GGA-PBEsol gives monoclinic CoCuAuAgSn4 (Cm, #8) a magnetic moment of 0.02 μB/atom.